Calculations on a parallel bilayer of WSi2N4 midway between AbBcBbA BcCaCcB and AbBcBbA CaAbAaC stacking (site letters run upward, cations lowercase and anions uppercase, external field D/ε0 measured along the upward surface normal, nuclei fixed) with LDA (remark: not checked against measurements) yield an energy relative to AbBcBbA BcCaCcB stacking at -2 V/nm of 8.86 meV per unit cell, an energy relative to AbBcBbA BcCaCcB stacking at -1 V/nm of 9.42 meV per unit cell, an energy relative to AbBcBbA BcCaCcB stacking at -0.4 V/nm of 9.75 meV per unit cell, an energy relative to AbBcBbA BcCaCcB stacking at 0 V/nm of 9.97 meV per unit cell, an energy relative to AbBcBbA BcCaCcB stacking at 0.4 V/nm of 10.19 meV per unit cell and an energy relative to AbBcBbA BcCaCcB stacking at 1 V/nm of 10.52 meV per unit cell.